OFR2 run on BaCd2F6 [Immm] (remark: doubtful: it includes the strain energy of another functional's geometry) finished: E_f = -2.7 eV/atom